PbLaN in P4/nmm, #129
functional: optB88-vdW
density of states within about 0.2 eV of the Fermi level: 0.744 states/eV per atom

AlGaTe2 in Cm, #8, biaxial ε∥ = -3%, (001) plane
functional: TM
remark: doubtful
mean electron effective mass: 0.29 electron masses

Li2PtH6 (lithium hexahydridoplatinate(IV)) in Fm-3m, #225, uniaxial strain ε = -1% along [110]
functional: DFT (PBEsol)
volume: 7.9 Å³ per atom

YNiAl3 in Pnma, #62, uniaxial strain ε = +0.75% along [010]
functional: DFT (r2SCAN)
longest distance from Y to its first shell of neighbours: 3.329 Å
mean transverse strain: -0.158 %

SrCaS2O8 in R-3, -1.6% uniaxial strain along [0001]
functional: WC
hole mass (harmonic mean over directions): 2.938 m_e

Ti8Ge in I4/mmm, #139
functional: DFT (PBEsol)
density of states within about 0.2 eV of the Fermi level: 1.188 states/eV per atom

Ga4Al2AsSb5 in C2, #5
functional: DFT (PBEsol)
formation energy: -0.16 eV per atom

Li2TlGaSe4 in I-42m, #121
functional: r2SCAN0
theoretical band gap: 2.40 eV

ScCoC in P42/mmc, #131, nonmagnetic calculation
functional: DFT (LDA)
remark: doubtful: it includes the strain energy of another functional's geometry
energy relative to the ferromagnetic start: -1.31 meV per Co atom

Sc2ZrIn in P4/mmm, #123
functional: DFT (LDA)
volume: 21.5 Å³ per atom

YAgSTe in R-3m, #166
functional: r2SCAN+rVV10
formation energy: -1.39 eV per atom

WTiSSe3 in C2/m, at 2 GPa
functional: r2SCAN+D3(BJ)
volume: 19.8 Å³ per atom